Calculated properties

At the PBE level, TaW2N3 (P-6m2) (remark: doubtful: it includes the strain energy of another functional's geometry) shows a formation enthalpy of -0.42 eV atom⁻¹.
According to PET-OMat-S (machine-learned potential), Ru$_2$Co$_3$AgAl$_6$ (#164) has a formation enthalpy of -0.49 eV atom⁻¹.
At the PBEsol level, Na$_2$H$_8$AsPO$_{10}$ (#6) shows a formation enthalpy of -1.51 eV atom⁻¹.
According to PW91, Sn$_4$Ge$_3$C (#215) has a formation enthalpy of 0.35 eV atom⁻¹.
According to PBEsol, ZrTa3C4 (Pm-3m) has a formation enthalpy of -0.75 eV atom⁻¹.
According to PBEsol+D3(BJ), an ultrathin sheet of CaCdCl$_4$ (#12) (1 layer) (remark: doubtful: it includes the strain energy of another functional's geometry) has a formation enthalpy of -1.78 eV atom⁻¹.
According to PW91, K$_2$Na$_2$PCl (#31) has a formation enthalpy of -0.82 eV atom⁻¹.
According to PBEsol, a sheet of W2Mo2Se6TeS has a formation enthalpy of -0.61 eV atom⁻¹.
At the PBE level, Ga$_6$P$_2$NAs$_3$ (#157) shows a formation enthalpy of -0.28 eV atom⁻¹.
At the LDA level, NiCu$_2$ (#12) (remark: doubtful: it includes the strain energy of another functional's geometry) shows a formation enthalpy of 0.07 eV atom⁻¹.
According to WC, ScInAl$_2$O$_6$ (#146) has a formation enthalpy of -2.81 eV atom⁻¹.
According to PBEsol, Ba$_2$SrCaTi$_4$O$_{12}$ (#139) has a formation enthalpy of -3.19 eV atom⁻¹.
At the SevenNet-l3i5 (machine-learned potential) level, ZrNb (#11) (remark: doubtful: it relaxed to a cell whose proportions differ from the given one's by over 8%) shows a formation enthalpy of 0.10 eV atom⁻¹.
According to r2SCAN+rVV10, WMoS2Se2 (Pm) (remark: doubtful: it includes the strain energy of another functional's geometry) has a formation enthalpy of -0.84 eV atom⁻¹.
According to r2SCAN+rVV10, an ultrathin sheet of PbSb$_2$Te$_4$ (#166) (1 layer) has a formation enthalpy of -0.18 eV atom⁻¹.
According to PET-OMAD-S (machine-learned potential), SnSi (#119) has a formation enthalpy of 0.13 eV atom⁻¹.